[ωB97M-V/C-PCM//B3LYP-D4] aqueous OH⁻ etching of the Ge-O bond of Ge(OH)3-OH, plus 3 explicit H2O, etchant conc. 1 M, proceeding associatively (remark: this method missed its lab check): Gibbs energy barrier at 25 °C (largest rise from the reactants or any minimum reached first) = 37.3 kJ/mol, log10 of the Eyring rate per bond in s⁻¹ (25 °C, 1 mol/L of etchant) = 6.3
[r2SCAN+rVV10 on r2SCAN geometries] rearranged form of amorphous Si3N4 with F and NH, one impact of a neutral 5 eV O atom, incident along the normal, aimed at a point 0.1 Å from the highest Si atom, on a line that passes 0.69 Å from F 0.6 Å above the top and 0.10 Å from Si 0.8 Å below the top, slab at 0 K (remark: not checked against measurements; one trajectory, not a mean; a learned potential made the glass): lasting energy change (of the relaxed slab holding the O and whatever left it, at rest, over the untouched slab and the free projectile) = -2.87 eV
[DFT-PBEsol] hydroxylated α-cristobalite SiO2(101) (single silanols, 4.9 OH/nm²), band of the antisymmetric C-H stretch of CH2 bonded to C and O (3 modes per cell) at the reacting site after the step O-H* + Hf(OEt)4 → O-Hf(OEt)3* + EtOH, 1.6 nm² per periodic cell (remark: the product may have lower forms): mean length of the stretching bonds = 1.108 Å
[B3LYP-D4/C-PCM with no outer waters] [As(C3H2O4)(OH)2]⁻ anion in water, seesaw, singlet, ligand bound by 2 carboxyl O; ligand, in any protonation state: malonate: highest harmonic wavenumber = 3734 cm-1
[RPBE//r2SCAN+rVV10] bare TiN(100) surface, etch step *NH2 + *NH → *N + NH3(g) (NH3 forming from NH2 and a neighbouring NH; once the site has reacted with 3 HBr), 1.16 nm² slab cell (remark: not checked against measurements; its electronic state is in doubt; the initial surface may have a lower form; the reference surface relaxed to a lower form): reaction energy (to the adsorbed products, before desorption) = -1.08 eV
[r2SCAN-D4/SMD//B3LYP-D4] conversion of Sc(OH)2(NHScF(OH)(H2O))(H2O) into Sc(OH)2(NH2)(H2O) and ScF(OH)2(H2O) by reaction with H2O in water, purely implicit solvation in pure water, undissociated molecules at 1 M (remark: checked against only a few measurements): Gibbs energy of reaction at 25 °C = -46.7 kJ/mol
[r2SCAN+rVV10] bare Pnma-NiSi(010) (shortest cell edge along b), Ti atom (bonded to 4 O, and to Si of the surface) of intact adsorbed Ti(OiPr)4, surface concentration Γ = 0.44 nm⁻² (remark: the thin slab distorts; the surface is metastable, as it has a lower form; partly dissociated, with a bond stretched by over 18%): shortest bond length Ti-O = 1.76 Å, longest bond length Ti-O = 2.19 Å, bond length Ti-Si (to the surface) = 2.63 Å, height above the adsorbate-free surface's top heavy atom = 1.9 Å
[harmonic transition-state theory on rev-vdW-DF2] SiH4* → SiH3* + H* on acac-precovered Ir(111) (1.9 acac/nm²), 1.61 nm² cell, acac: acetylacetonate (remark: this method missed its lab check on clean surfaces' barriers; a bond is so stretched that an adsorbate may be little more than its pieces; the path may rise further; only an estimate, as no saddle converged): log10 of the backward rate constant in s⁻¹ (300 °C, per site at unit coverages) = -8.5